Simulation summary

DFT (PBEsol) predicts that monoclinic Al₂Ga₂SnSb₂Te (C2, no. 5) has a hole effective mass mh* harmonically averaged over directions of 0.154 m_0, a frequency of the highest optical mode at Γ in the computed cell of 321.2 cm⁻¹ and a mixing enthalpy with respect to I4̄2m Ga₄SnSb₂Te and I4̄2m Al₄SnSb₂Te of 1.380 meV atom⁻¹.
TASK gives monoclinic Zn₂As₃Br (C2/c, no. 15) a hole effective mass mh* harmonically averaged over directions of 0.622 m_0.
r2SCAN+D4 predicts that MgCd3STe3 (R3m) has a hole effective mass mh* harmonically averaged over directions of 0.276 m_0.
mTASK gives monoclinic Sn₂GeSiO₈ (C2/m, no. 12) a hole effective mass mh* harmonically averaged over directions of 1.396 m_0.
TASK predicts that orthorhombic BeZn₄SeTe₄ (Imm2, no. 44) has a hole effective mass mh* harmonically averaged over directions of 0.304 m_0.
DFT (PBEsol) predicts that cubic Li-Ti-Rh-Pb compound LiTiRhPb (F4̄3m, no. 216) (remark: doubtful) has a hole effective mass mh* harmonically averaged over directions of 0.960 m_0.
TM gives orthorhombic strontium cadmium sulfide Sr₂CdS₃ (Immm, no. 71) (remark: doubtful) a hole effective mass mh* harmonically averaged over directions of 0.690 m_0.
DFT (PBEsol) predicts that rhombohedral MgLaLuSiO₆ (R3, no. 146) (remark: doubtful) has a hole effective mass mh* harmonically averaged over directions of 1.735 m_0.